Computed values

Calculations on Pt₂ScO₆ (space group P3̄1m) with DFT (r2SCAN) yield a minimum platinum–oxygen bond distance d_min of 1.99 Å and a minimum scandium–oxygen bond distance d_min of 2.13 Å.
With r²SCAN+rVV10, we obtain for BaHfS₃ (barium hafnium sulfide) (space group C2/m) a C11 of 78.9 GPa, a C12 of 25.9 GPa, a C13 of 18.9 GPa, a C22 of 88.4 GPa, a C23 of 18.5 GPa and a C33 of 151 GPa.
Calculations on SrHfVO₅ (space group C2/c) with r²SCAN+U yield a V local moment of 0.73 μB.
With DFT (r2SCAN), we obtain for Sr₃PtGa₂ (space group Pnma) an average volume per atom of 30.6 Å³ per atom.
With DFT (r2SCAN), we obtain for Y₃IrO₇ (space group Cmcm) a C11 of 270 GPa, a C12 of 112 GPa, a C13 of 114 GPa, a C22 of 305 GPa, a C23 of 125 GPa and a C33 of 322 GPa.
Calculations on Y3Cu4Ge4 (space group Immm) with DFT (r2SCAN) yield a shear modulus μ of 73.7 GPa, an E-modulus of 180 GPa, a lateral contraction ratio ν of 0.22, a mass per unit volume of 7.00 g/cm³, a bulk modulus B of 106 GPa and an A^U of 0.09.
Calculations on SrAg₄Si₂ (space group Cmmm) with DFT (r2SCAN) yield a mean Sr Bader volume of 18.1 Å3, a mean Ag Bader volume of 19.7 Å3 and a mean Si Bader volume of 19.5 Å3.
With DFT (r2SCAN), we obtain for NdZn₂ (space group Imma) a colour parameter L* of 78, a CIE a* of 3, a b* (CIELAB color) of 7 and a CIE 1976 a,b chroma of 8.
With DFT (r2SCAN), we obtain for Y₃RhIr₂Ga₂Sn (space group Amm2) a λ_dip (reflectance) of 590 nm and a reflectivity at the dip wavelength of 42 %.
Calculations on Zr₃Bi₂ (space group Pnma) with r²SCAN+rVV10 yield a computed band gap with SOC of 0.00 eV.
With r²SCAN+rVV10, we obtain for Fr₂NaAs (space group P6₃/mmc) an energy separation between the two highest valence bands of 0.00 eV.
With r²SCAN+rVV10, we obtain for ordered Mg₀.₂₅Hg₀.₇₅Te (space group Pmn2₁) a heat of formation of -0.36 eV/atom.
Calculations on La₅Co₂Au₂ (space group P1̄) with DFT (r2SCAN) yield a Co-projected spin moment magnitude from a calculation with spin-orbit coupling of 1.35 μB.
With DFT (r2SCAN), we obtain for Hf₃Co₈Pd (space group R3m) a Pd local moment of 0.10 μB.
With DFT (r2SCAN), we obtain for LiIrTeO₆ (space group P3̄1c) a minimum iridium–oxygen bond distance d_min of 1.96 Å, a minimum tellurium–oxygen bond distance d_min of 1.96 Å and a minimum lithium–oxygen bond distance d_min of 2.23 Å.
Calculations on BaNiF₅ (space group Immm) with r²SCAN+U yield an average electron effective mass of 7.40 m_e.